First-principles data

Crystal, System, Method, Zr–O bond length to the phenolic donor [Å], Zr–O(hydroxide) bond distance [Å], Shortest bond distance between zirconium and an aqua ligand [Å], Length of the longest zirconium–water bond [Å]
[Zr(C6H5O)(OH)(H2O)6]²⁺ in aqueous solution, "dodecahedral, singlet, ligand bound by 1 phenolic O; ligand, in any protonation state: phenolate", B3LYP-D4/C-PCM with no outer waters, 2.001, 1.998, 2.290, 2.391